Calculated properties

[r²SCAN] Ca5Sn2Sb [Fmmm], Zn substituting for Sn, 1 in 8: lattice parameter along the a axis = 11.55 angstrom, unit cell dimension b = 11.53 angstrom, lattice constant c = 14.92 angstrom, mean distance between the dopant and its 9 nearest neighbours = 3.150 angstrom, change in average atomic volume = -0.704 %
[r2SCAN+D3(BJ)] orthorhombic silicon disulfide, substitutional iodine on the sulfur site, 1 out of 24: lattice parameter along the a axis = 5.503 angstrom, unit cell dimension b = 9.820 angstrom, lattice constant c = 5.567 angstrom, mean distance between the dopant and its 2 nearest neighbours = 2.670 angstrom, change in average atomic volume = 3.323 %
[r²SCAN] Pb3 S2 Se1 [No. 123], substitutional aluminum on the lead site (next to 5 S and 1 Se), 1 out of 12 (remark: doubtful: the cells may differ in a second way, such as a distortion that only some of them made, so their differences needn't come from the stated change): lattice parameter along the a axis = 4.311 angstrom, lattice constant c = 17.80 angstrom, change in average atomic volume = -0.509 %
[r²SCAN] barium magnesium oxide (Ba2MgO3) [No. 15]: lattice parameter along the a axis = 5.905 angstrom, unit cell dimension b = 11.41 angstrom, lattice constant c = 12.62 angstrom, β (conventional cell) = 93.00 °
[HSE06] francium lithium sulfide (FrLi3S2) [No. 164]: lattice parameter along the a axis = 5.915 angstrom, lattice constant c = 6.740 angstrom, ρ = 2.504 g/cc, average nearest-neighbor distance = 2.507 angstrom, average distance between Li and its 2 nearest neighbours = 2.223 angstrom
[HSE06] scheelite-type yttrium orthovanadate, substitutional antimony on the yttrium site, 1 out of 4: lattice parameter along the a axis = 5.041 angstrom, lattice constant c = 11.33 angstrom, mean distance between the dopant and its 8 nearest neighbours = 2.449 angstrom, change in average atomic volume = 2.155 %
[r²SCAN] intermetallic Pd4Ag [No. 71]: lattice parameter along the a axis = 2.779 angstrom, unit cell dimension b = 3.964 angstrom, lattice constant c = 13.94 angstrom, ρ = 11.54 g/cc, average nearest-neighbor distance = 2.749 angstrom, min. internuclear distance = 2.742 angstrom
[r²SCAN] yttrium platinum silicide (Y2PtSi) [No. 11]: lattice parameter along the a axis = 5.769 angstrom, unit cell dimension b = 4.227 angstrom, lattice constant c = 7.886 angstrom, ρ = 7.392 g/cc, average nearest-neighbor distance = 2.796 angstrom, β (conventional cell) = 110.5 °
[HSE06] tetragonal silver gallium sulfide, substitutional boron on the gallium site, 12.5% B-doped: lattice parameter along the a axis = 5.737 angstrom, lattice constant c = 10.21 angstrom, mean distance between the dopant and its 4 nearest neighbours = 1.955 angstrom, change in average atomic volume = -3.517 %
[HSE06] Pb4 Se2 Sn1 Te3 [No. 44]: lattice parameter along the a axis = 4.478 angstrom, unit cell dimension b = 6.384 angstrom, lattice constant c = 22.48 angstrom
[PBEsol] yttrium silicide (YSi3) [No. 139], substitutional tantalum on the yttrium site (site 1 of 2), 1 out of 8: lattice parameter along the a axis = 7.160 angstrom, lattice constant c = 10.46 angstrom, mean distance between the dopant and its 12 nearest neighbours = 2.828 angstrom, change in average atomic volume = -2.133 %
[r²SCAN] In6 N8 Si1 Zn1 [No. 111], substitutional aluminum on the silicon site, 1 out of 4: lattice parameter along the a axis = 4.833 angstrom, lattice constant c = 9.732 angstrom, mean distance between the dopant and its 4 nearest neighbours = 1.908 angstrom, change in average atomic volume = 0.417 %
[r²SCAN] BaMgIn3 [I-4m2]: lattice parameter along the a axis = 4.835 angstrom, lattice constant c = 12.60 angstrom, ρ = 5.706 g/cc, average nearest-neighbor distance = 3.076 angstrom, min. internuclear distance = 2.873 angstrom
[PBEsol] intermetallic Mn3Au4 [No. 139], substitutional vanadium on the manganese site (14-fold site), 1 out of 15 (remark: not the ground state): lattice parameter along the a axis = 3.317 angstrom, lattice constant c = 20.00 angstrom, mean distance between the dopant and its 14 nearest neighbours = 2.931 angstrom, change in average atomic volume = 0.400 %
[PBEsol] C1 Mn2 Si1 Zr1 [No. 63]: lattice parameter along the a axis = 3.485 angstrom, unit cell dimension b = 10.30 angstrom, lattice constant c = 6.814 angstrom
[HSE06] Ba1 Li2 Si1 Te4 [No. 121]: lattice parameter along the a axis = 7.525 angstrom, lattice constant c = 8.929 angstrom, ρ = 4.531 g/cc, average nearest-neighbor distance = 2.725 angstrom, min. internuclear distance = 2.508 angstrom
[r²SCAN] Bi4 Sb1 Y5 [No. 87]: lattice parameter along the a axis = 9.960 angstrom, lattice constant c = 6.298 angstrom, ρ = 7.453 g/cc, average nearest-neighbor distance = 3.133 angstrom, min. internuclear distance = 3.117 angstrom
[r²SCAN] L21 ZrCo2Al, substitutional germanium on the aluminum site, 1 out of 8: lattice parameter along the a axis = 6.044 angstrom, mean distance between the dopant and its 8 nearest neighbours = 2.618 angstrom, change in average atomic volume = -0.022 %
[r²SCAN] PtPd9Ag2 [P4/mmm], Zn substituting for Ag, 1 in 4: lattice parameter along the a axis = 3.910 angstrom, lattice constant c = 11.88 angstrom, mean distance between the dopant and its 12 nearest neighbours = 2.751 angstrom, change in average atomic volume = -1.009 %
[r²SCAN] α-lithium oxide, substitutional silicon on the oxygen site, 1 out of 16: lattice parameter along the a axis = 4.680 angstrom, mean distance between the dopant and its 8 nearest neighbours = 2.339 angstrom, change in average atomic volume = 7.238 %
[PBEsol] MgCd2S3, (10-10) film, about 10 Å thick ({211} on the underlying cubic axes): lattice parameter along the a axis = 3.775 angstrom, unit cell dimension b = 9.241 angstrom, average nearest-neighbor distance = 2.488 angstrom, z_max − z_min of the atomic positions = 8.503 angstrom
[r²SCAN] barium disilicide (BaSi2) [No. 191], substitutional cesium on the barium site, 4.17% Cs-doped: lattice parameter along the a axis = 4.110 angstrom, lattice constant c = 5.163 angstrom, mean distance between the dopant and its 12 nearest neighbours = 3.595 angstrom, change in average atomic volume = 0.526 %
[r2SCAN+D3(BJ)] S1 Se3 Sn1 Ta1 [No. 156]: lattice parameter along the a axis = 3.631 angstrom, lattice constant c = 12.30 angstrom
[r²SCAN] PZT 50/50 (Pb2ZrTiO6) [No. 160], substitutional indium on the lead site (site 2 of 2), 1 out of 8: lattice parameter along the a axis = 5.728 angstrom, lattice constant c = 14.27 angstrom, mean distance between the dopant and its 3 nearest neighbours = 2.262 angstrom, change in average atomic volume = -0.083 %